PET-OMAD-S (machine-learned potential) run on In2Ga5As6Sb (#160) finished: ΔEf = -0.23 eV atom⁻¹
HSE run on K2PdO2 (#36) finished: ΔEf = -1.06 eV atom⁻¹
HSE run on ordered Sr0.5Ca0.5SnS2 (#10) finished: ΔEf = -1.29 eV atom⁻¹
PET-OMat-S (machine-learned potential) run on Pd7Al (#225) finished: ΔEf = -0.32 eV atom⁻¹